First-principles data

Task: estimate the r²SCAN+U result for FeGe2AsO8 [Immm].
Answer: volume 10 Å³ per atom

Q: What does r²SCAN+rVV10 give for CuFeSiO4 [I-4]?
A: The volume is 12 Å³ per atom.

Q: What does DFT-PBE give for hexagonal La2BiI [No. 194]?
A: The volume is 37 Å³ per atom.

Q: What does DFT-PBE give for Sc6RuTe2 [P-62m]?
A: The volume is 22 Å³ per atom.

Q: What does DFT-PBE give for orthorhombic DyPd2Ga [No. 62]?
A: The volume is 19 Å³ per atom.

Task: estimate the DFT (r2SCAN) result for rhombohedral Ca2Ir3Si [No. 166].
Answer: volume 17 Å³ per atom

Task: estimate the hybrid DFT (HSE06) result for SrCa(O2)2 [I-42d].
Answer: volume 14 Å³ per atom

Task: estimate the r²SCAN+D3 result for monoclinic PNH3Br3 [No. 8].
Answer: volume 20 Å³ per atom